Task: estimate the r2SCAN+U result for manganese(III) arsenate (space group P2$_{1}$/c) (at 600 kelvin).
Answer: lattice contribution to the thermal conductivity 2.0 W m⁻¹ K⁻¹, κ$_{L}$ (isotopically pure) 2.0 W m⁻¹ K⁻¹, lattice thermal conductivity at a grain size of 100 nm 1.9 W m⁻¹ K⁻¹, thermal diffusivity α (lattice only) 0.65 mm²/s, C$_{V}$/V 3.10 MJ/(m³ K) and heat-capacity-weighted anharmonic phonon linewidth as a percentage of frequency 6.0

Q: What does DFT-r2SCAN give for Cd2(SeO3)F2 (space group Pnma) (at 300 K)?
A: The median phonon MFP for thermal transport is 26 nm, the median group velocity of heat-carrying phonons is 1.9 km/s and the τ$_{median}$ of heat-conducting phonons is 12 ps.